Calculated properties

Task: estimate the r2SCAN result for neutral V_Ca in calcium rhodium gallium germanide (CaRh2GaGe) [I4mm] (25-site supercell).
Answer: electronic density of states near the Fermi level (within about 0.4 eV) 0.398 states/eV per atom

Q: What does PBEsol give for the (001) surface of gallium sulfide (GaS) [Pnnm] (10.9 Å thick film)?
A: The electron affinity χ is 4.08 eV.

Task: estimate the optB88-vdW result for a neutral Ga-on-Sb antisite (site 3 of 6) in Ga5AlSb6 [Pm] (24-atom cell, from the pure elements) (remark: doubtful: it includes the strain energy of another functional's geometry).
Answer: ΔEf 1.04 eV

Q: What does HSE06 give for a neutral P-on-Se antisite in CuGePSe [R3m] (28-atom cell)?
A: The electronic density of states near the Fermi level (within about 0.4 eV) is 0.152 states/eV per atom.

Task: estimate the PBEsol result for a (010) film of TiCoNi2Al2 (about 12 Å thick (on the ordered crystal's own axes)).
Answer: cell parameter a 2.865 angstrom, unit cell dimension b 4.068 angstrom, mean nearest-neighbour distance 2.457 angstrom and height difference Δz between the highest and lowest atoms 10.36 angstrom

Q: What does r²SCAN+rVV10 give for Zn_Li in cesium lithium mercury selenide (CsLiHgSe2) [I-4m2] (1 out of 5)?
A: The calculated maximum gap around the Fermi energy is 1.184 eV and the calculated energy gap between occupied and unoccupied states is 0.000 eV.

Task: estimate the HSE06 result for a (10-10) film of MgSc3In2 (about 9 Å thick ({211} on the underlying cubic axes), with Ga for the outermost In).
Answer: work function φ 3.60 eV

Task: estimate the PBEsol result for In_Zn in hafnium zinc oxide (Hf3ZnO) [Cmcm] (1 out of 6).
Answer: electronic density of states near the Fermi level (within about 0.4 eV) 0.577 states/eV per atom

Task: estimate the LDA result for the (100) surface of V8Mo intermetallic [I4/mmm] (8.9 Å thick film).
Answer: calculated band gap 0.00 eV

Task: estimate the PBEsol result for the (101) surface of RhPd5 intermetallic [P4/mmm] (10.6 Å thick film) (remark: doubtful).
Answer: electronic density of states near the Fermi level (within about 0.2 eV) 2.116 states/eV per atom

Q: What does PET-OMat-S (machine-learned potential) give for Cl_Se in Hg4SeTe3 [Pmn2_1] (1 out of 4)?
A: The ΔE_sub is -0.70 eV.

Q: What does PBEsol give for the (110) surface of Nb2WMo intermetallic [Fm-3m] (4.5 Å thick film)?
A: The surface energy is 2.95 J/m^2.